Computed values

Compound  Symmetry  Theory  Shear modulus of elasticity [GPa]  Young's modulus E [GPa]
NaAgPdSe$_{2}$  #36  r2SCAN  14  38